Simulation summary

[rev-vdW-DF2//r2SCAN+rVV10] non-crystalline HfO2 with 6.7 surface OH groups per square nanometer, reaction [I]* + HfCl4 → Cl* + [I]HfCl3 at a full inhibitor layer of iodoethane (bound by EtI → C2H5* + I*; 1.7 per nm²), 1.19 nm² supercell (remark: not checked against measurements; one patch of a glass that a learned potential made): reaction energy to the fully separated products, referenced to the separated reactants = 1.21 eV
[rev-vdW-DF2//r2SCAN+rVV10] H-terminated Si(001)-(2×1), reaction BH3(g) + H* → BH2* + H2(g) (exchange with a surface group; the two bonds swap partners) at a surface Ge atom next to Ge, 2.36 nm² surface cell (remark: not checked against measurements): reaction energy with both reactants and products at infinite separation = -0.39 eV
[HSE06-D3(BJ)//r2SCAN+rVV10] amorphous SiO2 with 4.1 OH per nm², carrying the product of O-H* + MoCp2H2 → O-MoH(C5H5)2* + H2, reaction MoH(C5H5)2* + H2 → MoH2(C5H5)* + CpH, 1.45 nm² supercell (remark: not checked against measurements; one patch of a glass that a learned potential made; the precursor's own reaction is doubtful; the slab has a lower form): reaction energy to the fully separated products, referenced to the separated reactants = 1.97 eV
[r2SCAN+rVV10//rev-vdW-DF2] Ru–CH2C(CH)CH2 bond cleavage in adsorbed Ru(CH2C(CH)CH2) on Ru(0001), with both fragments staying adsorbed (remark: this method puts whole depositions too far uphill): energy change of the surface reaction, each species adsorbed on its own = 0.29 eV
[rev-vdW-DF2//r2SCAN+rVV10] clean Mo(110), reaction MoOCl4 → MoOCl3* + Cl* at a full inhibitor layer of acetic acid (bound by AcOH → C2H3O* + O* + ½ H2; 3.9 per nm²), less one molecule per cell,, 1.54 nm² supercell (remark: not checked against measurements): reaction energy before product desorption, relative to the separated reactants = -3.44 eV
[RPBE//rev-vdW-DF2] H loss from cyclo[CH(O)CH2CH2CHCHCH]* to the surface, giving cyclo[CCHCH(O)CH2CH2CH]* + H*, on W(110) (remark: not checked against measurements): energy change of the surface reaction, each species adsorbed on its own = -0.60 eV
[r2SCAN+rVV10] pristine TiN(100), reaction RuO4 → RuO2* + O* + O* (in which further bonds part too), 1.16 nm² supercell (remark: not checked against measurements; a structure isn't fully relaxed; other bonds change too): reaction energy before product desorption, relative to the separated reactants = -7.85 eV
[r2SCAN+rVV10//rev-vdW-DF2] the reaction (CH3)3CNH2* → CH3C(CH2)(CH3)NH2* + H* on Rh(111) (remark: not checked against measurements; the slab's lower magnetic state isn't used): energy change of the surface reaction, each species adsorbed on its own = -0.12 eV
[RPBE//rev-vdW-DF2] reaction TaI2* + H* → TaI* + HI* on Si-terminated TaSi2(10-12) (remark: this method puts whole depositions too far uphill; the surface itself rearranges): energy change of the surface reaction, each species adsorbed on its own = 0.83 eV
[r2SCAN+rVV10//rev-vdW-DF2] reaction Al(CH3)3F* + TiF3* → Al(CH3)2F* + Ti(CH3)F3* on the Al-terminated Al3Ti(110) surface (remark: this method puts whole depositions too far uphill; may include the slab's own magnetism): energy change of the surface reaction, each species adsorbed on its own = -1.09 eV
[RPBE//r2SCAN+rVV10] amorphous Si3N4 slab bearing 4.3 NH2 and 4.3 NH per square nanometer of surface, etch step (*N)3Si(NH2) + HF(g) + NH3(g) → (*N)3SiF + NH3(g) + NH3(g) (HF replacing NH2, with NH3 as the proton's relay), Si site, reactant r(Si-N) = 1.72, 1.75, 1.77, 1.77 Å, rupture of the 1.72 Å bond, A_cell = 1.16 nm² (remark: not checked against measurements; its edge-sharing tetrahedra may be unusually reactive; one patch of a glass that a learned potential made; one site of one small amorphous model; the surface is metastable, as it has a lower form): E_rxn (non-interacting products minus non-interacting reactants) = -1.18 eV, ΔE (separated reactants → adsorbed products) = -1.25 eV, desorption energy E_des of both gas-phase products = 0.08 eV
[optB88-vdW//rev-vdW-DF2] the reaction Ru(OH)* → RuO* + H* on Ru/Si-terminated CsCl-type RuSi(110) (remark: this method puts whole depositions too far uphill): energy change of the surface reaction, each species adsorbed on its own = 0.60 eV
[rev-vdW-DF2] the reaction COOH* → CO* + OH* on Si-terminated C54-TiSi2(111) (remark: not checked against measurements): energy change of the surface reaction, each species adsorbed on its own = -1.16 eV
[r2SCAN+rVV10//rev-vdW-DF2] H loss from cyclo[CH(O)CH2CHCHCHCHCH2CH]* to the surface, giving cyclo[C(O)CH2CHCHCHCHCH2CH]* + H*, on Cu(111) (remark: not checked against measurements): energy change of the surface reaction, each species adsorbed on its own = -0.46 eV
[r2SCAN+rVV10] non-crystalline TiO2 with 4.1 surface OH groups per square nanometer, reaction [C6H6N]* + Ti(NMe2)4 → NMe2* + [C6H6N]Ti(NMe2)3 (Ti(NMe2)4 = tetrakis(dimethylamido)titanium) at a full inhibitor layer of aniline (bound by aniline + OH* → C6H6N* + H2O; 2.7 per nm²), less one molecule per cell,, 1.46 nm² supercell (remark: not checked against measurements; one patch of a glass that a learned potential made): reaction energy before product desorption, relative to the separated reactants = -1.08 eV, reaction energy to the fully separated products, referenced to the separated reactants = -0.01 eV
[RPBE//rev-vdW-DF2] the reaction Ir(EtCp)(chd)* → Ir(cyclo[C(CHCH3)CHCHCHCH])(chd)* + H* on Ir(211), chd: 1,3-cyclohexadiene (remark: this method puts whole depositions too far uphill): energy change of the surface reaction, each species adsorbed on its own = -1.09 eV
[rev-vdW-DF2] CH3CH2OH* + Cl* → CH3CH2O* + HCl* on Ni(111) (remark: not checked against measurements): energy change of the surface reaction, each species adsorbed on its own = 1.06 eV
[r2SCAN+rVV10//rev-vdW-DF2] the reaction CH2CH* → CH2* + CH* on Mo/N-terminated β-Mo2N(001) (remark: not checked against measurements): energy change of the surface reaction, each species adsorbed on its own = -0.55 eV
[rev-vdW-DF2//r2SCAN+rVV10] H-terminated Si(001)-(2×1) except at the reaction site, reaction Cl* + H* → HCl(g) (recombinative desorption; both atoms leave one Ge atom) with both atoms from the first of two neighbouring top atoms that aren't dimerised (GeH-Cl and GeH-H), 2.36 nm² surface cell (remark: not checked against measurements): reaction energy to the separated products = 1.23 eV, reaction energy, final state = products on the surface before desorption = 1.01 eV, product desorption energy = 0.21 eV
[RPBE//rev-vdW-DF2] Ni(tmeda)Cl2* + AlI2* → Ni(tmeda)Cl* + AlClI2* on the Al/Ni-terminated NiAl(110) surface, tmeda: tetramethylethylenediamine (remark: this method puts whole depositions too far uphill; a pose with a barely broken bond is lower): energy change of the surface reaction, each species adsorbed on its own = -0.85 eV
[RPBE//rev-vdW-DF2] bond-breaking step that turns adsorbed SiH2I into adsorbed SiH2 plus iodine adatom on Co/Si-terminated CoSi(100) (remark: not checked against measurements): energy change of the surface reaction, each species adsorbed on its own = 0.15 eV